Computed values

SOGGA11 run on HfCo2Ga [Fm-3m], neutral Hf vacancy, 32-atom cell, from the pure elements finished: defect formation enthalpy ΔHf = 3.2 eV
DFT (PBEsol) run on W3MoC4, (100)-oriented film, about 7 Å thick ({11-20} on the underlying hexagonal axes), with Nb for the outermost Mo finished: computed electronic band gap = 0.0 eV
r2SCAN meta-GGA run on CaAg4P2 [P42/mnm, no. 136], V_Ag×, 28-atom cell finished: mean outward NN displacement Δr around the defect = -0.069 Å, maximum host-atom displacement = 0.247 Å
TM run on Y5TeSe5 [C2/m], (100) surface, 12.2 Å film finished: density of states within about 0.2 eV of the Fermi energy = 0.511 states/eV per atom